compound, space group, theory, remark, E_f [eV per atom]
CuGaOS, "P21/c, #14", hybrid DFT (HSE06), -, -1.1
ZnGeO3, Ibam, DFT (r2SCAN), -, -1.7
ZrTi2V6Mn3, Immm, DFT (PBEsol), -, -0.1
La2Ir4InGa3, "P-4m2, #115", hybrid DFT (HSE06), -, -0.8
TiAu2Cu, "P4/mmm, #123", DFT (r2SCAN), -, -0.3
Zr2B, "C2/m, #12", DFT (PBEsol), -, -0.5
Ta2VMo3, "R-3m, #166", hybrid DFT (HSE06), doubtful: it includes the strain energy of another functional's geometry, -0.1
Co3Ga2Al2, R-3m, BEEF-vdW, doubtful: it includes the strain energy of another functional's geometry, -0.4